{"compound": "magnesium cadmium zinc sulfide MgCdZn2S4", "space_group": "I-42m, tetragonal", "system": "[110] axis strained uniaxially by -0.75%", "method": "r2SCAN+D3(BJ)", "average ε∞": 4.976, "long-wavelength refractive index n∞ averaged over polarisation directions": 2.231}
{"compound": "Sr3Sc2Ag2O5Se2", "space_group": "I4/mmm, tetragonal", "method": "r2SCAN+D3(BJ)", "average ε∞": 5.296, "long-wavelength refractive index n∞ averaged over polarisation directions": 2.301}